Calculated properties

Ca4Ir in I41/amd, (001) face, 4.0 Å film; PBEsol; work function Φ: 2.66 eV
HfVS2Se2, sheet; r2SCAN (remark: doubtful); work function Φ: 6.01 eV
Ag4Al3, (100)-oriented film, about 11 Å thick ({211} on the underlying cubic axes), with Cu for the outermost Ag; N12; work function Φ: 4.17 eV
NiSnSb in R-3m, (0001) surface, 21.1 Å film; r2SCAN; work function Φ: 4.64 eV
Co7Pt3 in C2/m, (110) face, 14.0 Å film; PBEsol; work function Φ: 4.69 eV
Ta2NbWRu2 in Cmmm, (100) face, 8.9 Å film; HSE06; work function Φ: 4.68 eV
ScRuNiZn in F-43m, (110) face, 4.3 Å film; HISS; work function Φ: 3.30 eV
Mg8Pd2Sn3 in Cmmm, (100) surface, 8.7 Å film; r2SCAN; work function Φ: 3.98 eV
Sr3Au2Sn in P4/mmm, (101) face, 7.2 Å film; r2SCAN; work function Φ: 3.06 eV
TaSe4 in P4/mcc, (110) face, 16.7 Å film; HSE06 (remark: doubtful); work function Φ: 4.03 eV
Ag3Al, (11-20)-oriented film, about 9 Å thick, with Au for the outermost Ag; HSE12s (remark: doubtful); work function Φ: 4.69 eV
NbW2Mo4 in Fmmm, (110) face, 3.9 Å film; r²SCAN+SOC; work function Φ: 4.16 eV
MoPt2Si2Ge in Pmc21, (110) face, 9.8 Å film; r²SCAN+D3(BJ)-ATM+SOC; work function Φ: 4.81 eV
Ca5ZnIn4, (110)-oriented film, about 8 Å thick, with Al for the outermost In; r2SCAN; work function Φ: 3.41 eV
Ti3GaO in Cmcm, (110) face, 5.9 Å film; SG4; work function Φ: 3.43 eV
FePdNi4 in C2/m, (110) face, 12.8 Å film; HSEsol; work function Φ: 4.49 eV
CaLaNi4Ge2 in P-6m2, (11-20) surface, 6.1 Å film; r²SCAN+rVV10; work function Φ: 3.59 eV
Ba2CuO4 in I4/mmm, (001) face, 6.4 Å film; WC; work function Φ: 2.98 eV
MgNb2Ir3 in P4/mmm, (110) face, 8.2 Å film; PBEsol; work function Φ: 4.54 eV
Ca4PdIn in C2/c, (100) face, 8.5 Å film; vdW-DF2; work function Φ: 1.52 eV
HfZr3VN5 in I4mm, (110) face, 4.5 Å film; r2SCAN (remark: not the ground state); work function Φ: 2.66 eV
Hf2NiAg3 in P4mm, (110) surface, 9.7 Å film; HSE06 (remark: doubtful); work function Φ: 4.45 eV
ZrTiB4 in P6/mmm, (11-20) surface, 4.6 Å film; LDA; work function Φ: 4.51 eV
Pd2Au in C2/c, (001) face, 11.6 Å film; r2SCAN; work function Φ: 5.39 eV
MoCoP in Pnma, (100) face, 11.5 Å film; HISS; work function Φ: 5.09 eV
AuZn2Ga, (110)-oriented film, about 7 Å thick; WC; work function Φ: 4.48 eV
Sc3RhNi2Sn3, (10-10)-oriented film, about 13 Å thick (on the ordered crystal's own axes); optB88-vdW; work function Φ: 4.02 eV
CrIr in Pmma, (100) face, 8.3 Å film; rMS-RPBEl; work function Φ: 4.89 eV
Ti2Cr2C3 in R-3m, (10-11) face, 7.6 Å film; PBEsol; work function Φ: 4.55 eV
TiNb in I4/mmm, (110) face, 4.9 Å film; r2SCAN; work function Φ: 3.45 eV
Ba5Sr2Au2 in P-3m1, (11-20) face, 8.9 Å film; r2SCAN; work function Φ: 2.37 eV
Sr2Ag in Pnma, (100) face, 8.8 Å film; LDA; work function Φ: 2.88 eV